Computed values

crystal, system, method, remark, result
amorphous SiO2 with 4.1 OH per nm², "reaction O-H* + HfCp2Cl2 → O-Hf(C5H5)Cl2* + CpH (HfCp2Cl2 = dichlorobis(cyclopentadienyl)hafnium) at a full inhibitor layer of bis(dimethylamino)dimethylsilane (bound by SiMe2(NMe2)2 + H* → SiC4H12N* + C2H7N; 2.1 per nm²), 1.45 nm² cell, gas at 10 Pa", transition-state theory on ωB97M-V//r2SCAN+rVV10, not checked against measurements; one patch of a glass that a learned potential made; the slab has a lower form; with estimated vibrations, "log k (base 10, k in s⁻¹) for the surface reaction from the adsorbed state at 250 °C -11.1"
amorphous SiO2 on monolayer MoS2, mean line of the regular Mo atoms inside the monolayer MoS2 in a stack, PBEsol on HSE06+D3(BJ) geometries, one small model of the interface, standard deviation of the initial-state Mo 3d core-level shift across atoms 0.02 eV
the aqueous cleavage of the Si-H bond of Si(GeH3)3-H (a cluster model of SiGe) by HF, "3 further explicit waters, etchant at 1 mol/L, associative path", LC-ωPBE-D3(BJ)/SMD//B3LYP-D4, this method missed its lab check, Gibbs energy of activation at 25 °C taken as the largest increase from the reactants or any preceding minimum 92.5 kJ mol⁻¹; log10(k_Eyring/s⁻¹) per bond at 25 °C with 1 mol/L etchant -3.4
O in place of one Ti atom 0.8 Å below the Si/Ti-terminated TiSi(210) surface, "axes b < c < a, O relaxes off the site", r2SCAN+rVV10 on rescaled rev-vdW-DF2 geometries, "the same calculation in rev-vdW-DF2 missed its lab check on pure metals; metastable, as the impurity lies over 1 eV lower away from the site", "O-for-Ti substitutional energy with μ(O) = E(H2O, gas) − E(H2, gas) and μ(Ti) = E(solid Ti) per atom 2.52 eV; segregation energy E_seg with respect to the same type of site at a depth of 5.1 Å (negative if this site is favoured) -1.02 eV"
the reaction SiHI2* → SiHI* + I* on Cu(111), -, harmonic transition-state theory on r2SCAN+rVV10//rev-vdW-DF2, "the same calculation in rev-vdW-DF2 missed its lab check on barriers; no saddle, as the path falls straight to the products; a reactant or product has no intact minimum", log10 of the reverse reaction rate per site in s⁻¹ at unit coverages and 300 °C 10.8
Mo(110) bearing 0.9 terrace F per nm², "etch step *MoO + *F → MoOF(g) (the Mo is an adatom, and takes F from the terrace), 1.12 nm² cell", RPBE//r2SCAN+rVV10, not checked against measurements; the open-shell product is less sure, reaction energy to the separated products 3.61 eV; reaction energy of the product desorption step 4.05 eV; energy cost of releasing the gaseous product from its lowest adsorbed form found 4.37 eV
the gas-phase ion-pair formation e⁻ + H2CS → HCS⁺ + H⁻ + e⁻, -, CCSD(T)//ωB97X-D3(BJ), not checked against measurements, reaction threshold energy from thermochemistry at 0 K 10.75 eV
the gas-phase dissociation LaCl2(NCO)⁻ → LaCl2 + NCO⁻, -, ωB97M-V//ωB97X-D3(BJ), not checked against measurements, energy of dissociation at 0 K 3.23 eV